First-principles data

## HfZr2TiTe8 (P2/m)
HSE06+D3(BJ) results
energy of formation: -0.97 eV per atom

## cesium rubidium fluoride CsRbF<sub>4</sub> (I4<sub>1</sub>/amd, #141)
MS-B86bl results
remark: doubtful: it includes the strain energy of another functional's geometry
energy of formation: -1.57 eV per atom

## barium lutetium bismuth oxide Ba<sub>2</sub>LuBiO<sub>6</sub> (C2/m, #12)
HSE06 results
energy of formation: -2.51 eV per atom

## UAsSe (P4/nmm)
PBEsol results
energy of formation: -0.90 eV per atom

## NaSn2As2 (R-3m)
PBEsol results
energy of formation: -0.25 eV per atom

## In4SnC2Te (P-6m2)
LDA results
remark: doubtful: it includes the strain energy of another functional's geometry
energy of formation: 0.65 eV per atom

## Bi<sub>3</sub>Sb<sub>2</sub>Se<sub>2</sub> (C2/m, #12)
r²SCAN results
energy of formation: -0.11 eV per atom

## Zn<sub>3</sub>HgS<sub>2</sub>Se<sub>2</sub> (Pmm2, #25)
r²SCAN results
energy of formation: -0.73 eV per atom

## Sc<sub>2</sub>S<sub>2</sub>Te (I4/mmm, #139)
SevenNet-l3i5 (machine-learned potential) results
energy of formation: -1.37 eV per atom

## Al<sub>2</sub>GaInAu<sub>4</sub>S<sub>8</sub> (Amm2, #38)
PET-OMat-S+D3(BJ) (machine-learned potential) results
energy of formation: -0.49 eV per atom

## intermetallic Fe<sub>2</sub>Co<sub>5</sub>Ni<sub>5</sub> (C2/m, #12)
PBEsol results
energy of formation: -0.02 eV per atom

## RuCu4Al2 (I4mm)
BEEF-vdW results
energy of formation: 0.08 eV per atom